Relaxed structures from a DFT study of Mo substituting for Si at the (112)[1-10] symmetric tilt grain boundary in C11b WSi2

They can include metastable forms and reference structures, such as a clean host or a free molecule. Learned potentials proposed many of the starting structures, and made any amorphous part.

A slab (MoSi111W56), relaxed in r2SCAN with the first 20 atoms held:
168
Lattice="9.0838 0 0 4.5419 9.0292 0 0 0 40.47" pbc="T T F"
Si 5.676 2.762 17.906
Si 10.218 2.762 17.906
Si 5.676 7.276 17.906
Si 10.218 7.276 17.906
Si 3.405 4.038 18.129
Si 7.947 4.038 18.129
Si 7.947 8.552 18.129
Si 12.489 8.552 18.129
W 1.134 0.542 19.252
W 5.676 0.542 19.252
W 5.676 5.057 19.252
W 10.218 5.057 19.252
Si 3.405 4.036 20.371
Si 7.947 4.036 20.371
Si 7.947 8.551 20.371
Si 12.489 8.551 20.371
Si 5.676 2.761 20.596
Si 10.218 2.761 20.596
Si 5.676 7.275 20.596
Si 10.218 7.275 20.596
Si 3.403 2.214 6.501
Si 7.944 2.214 6.501
Si 3.403 6.729 6.501
Si 7.944 6.729 6.501
W 5.674 2.813 7.373
W 10.216 2.813 7.373
W 5.674 7.328 7.373
W 10.215 7.328 7.373
Si 3.403 4.011 7.985
Si 7.945 4.011 7.985
Si 7.945 8.526 7.985
Si 12.487 8.526 7.985
Si 1.132 0.601 8.484
Si 5.674 0.601 8.484
Si 5.674 5.116 8.484
Si 10.216 5.116 8.484
W 3.403 1.74 9.261
W 7.945 1.74 9.261
W 3.403 6.255 9.261
W 7.945 6.255 9.261
Si 5.674 2.853 9.885
Si 10.216 2.853 9.885
Si 5.674 7.368 9.885
Si 10.216 7.368 9.885
Si 3.403 3.996 10.536
Si 7.945 3.996 10.536
Si 7.945 8.511 10.536
Si 12.487 8.511 10.536
W 1.133 0.605 11.209
W 5.674 0.605 11.209
W 5.674 5.12 11.209
W 10.216 5.12 11.209
Si 3.403 1.729 11.84
Si 7.945 1.729 11.84
Si 3.403 6.244 11.84
Si 7.945 6.244 11.84
Si 5.674 2.862 12.528
Si 10.216 2.862 12.528
Si 5.674 7.377 12.528
Si 10.216 7.377 12.528
W 3.404 3.993 13.15
W 7.945 3.992 13.15
W 7.946 8.507 13.15
W 12.487 8.507 13.15
Si 1.133 0.593 13.814
Si 5.675 0.593 13.814
Si 5.675 5.108 13.813
Si 10.216 5.108 13.813
Si 3.404 1.728 14.492
Si 7.946 1.728 14.492
Si 3.404 6.243 14.491
Si 7.946 6.243 14.491
W 5.675 2.853 15.151
W 10.217 2.853 15.151
W 5.675 7.368 15.15
W 10.217 7.368 15.15
Si 3.404 3.989 15.692
Si 7.946 3.989 15.692
Si 7.946 8.504 15.692
Si 12.488 8.504 15.692
Si 1.133 0.586 16.48
Si 5.675 0.586 16.48
Si 5.675 5.101 16.48
Si 10.217 5.101 16.48
W 3.405 1.722 17.04
W 7.946 1.722 17.04
W 3.405 6.237 17.039
W 7.946 6.237 17.04
W 3.406 1.721 21.465
W 7.948 1.721 21.465
W 3.406 6.236 21.465
W 7.948 6.236 21.464
Si 1.135 0.585 22.018
Si 5.677 0.585 22.018
Si 5.677 5.1 22.018
Si 10.219 5.1 22.018
Si 3.406 3.987 22.809
Si 7.948 3.987 22.808
Si 7.948 8.503 22.809
Si 12.49 8.502 22.809
W 5.678 2.853 23.353
W 10.218 2.853 23.353
W 5.677 7.367 23.353
W 10.218 7.367 23.353
Si 3.406 1.731 24.01
Si 7.948 1.731 24.011
Si 3.406 6.245 24.011
Si 7.948 6.245 24.008
Si 1.135 0.594 24.683
Si 5.677 0.594 24.683
Si 5.677 5.107 24.682
Si 10.219 5.107 24.682
W 3.406 3.994 25.356
W 7.948 3.995 25.358
W 7.948 8.508 25.357
W 12.49 8.509 25.359
Si 5.676 2.871 25.974
Si 10.22 2.871 25.974
Si 5.678 7.387 25.973
Si 10.218 7.387 25.973
Si 3.406 1.729 26.658
Si 7.948 1.733 26.661
Si 3.406 6.247 26.656
Si 7.948 6.248 26.651
W 1.137 0.617 27.294
W 5.676 0.617 27.294
W 5.673 5.129 27.295
W 10.224 5.128 27.295
Si 3.407 4.005 27.96
Si 7.949 4.006 27.954
Si 7.949 8.527 27.966
Si 12.49 8.52 27.958
Si 5.681 2.868 28.619
Si 10.216 2.868 28.619
Si 5.679 7.382 28.61
Si 10.218 7.382 28.61
W 3.407 1.748 29.284
W 7.949 1.749 29.271
W 3.407 6.258 29.268
W 7.949 6.256 29.251
Si 1.146 0.617 29.929
Si 5.667 0.618 29.929
Si 5.683 5.138 29.917
Si 10.215 5.139 29.917
Si 3.407 4.005 30.604
Si 7.949 3.99 30.575
Si 7.949 8.521 30.616
Si 12.491 8.514 30.583
W 5.67 2.878 31.21
W 10.227 2.878 31.211
W 5.678 7.38 31.186
W 10.22 7.38 31.186
Si 7.949 6.233 31.893
Si 7.949 1.741 31.975
Si 3.407 6.304 31.959
Mo 3.406 1.804 32.154
Si 1.12 0.594 32.491
Si 5.694 0.595 32.491
Si 5.706 5.19 32.503
Si 10.193 5.19 32.502
W 7.949 3.954 33.072
W 7.949 8.412 33.131
W 12.491 8.486 33.09
W 3.408 4.079 33.152
Si 5.676 3.426 34.016
Si 10.223 3.427 34.015
Si 5.647 7.786 33.968
Si 10.251 7.788 33.97
